Simulation summary

TiV5C3 (C2/m), (001) surface by r2SCAN+rVV10 -> surface energy per unit area 3.21 J/m²
BeWN2 (P63mc), (10-13) surface plane by r2SCAN+rVV10 (remark: may be polar) -> surface energy per unit area 3.27 J/m²
Mg5Pd6Si (Cmmm), (0 1 0) surface plane by DFT-r2SCAN -> surface energy per unit area 1.11 J/m²
AuReN2 (P42/mmc), (203) surface by DFT-r2SCAN -> surface energy per unit area 0.46 J/m²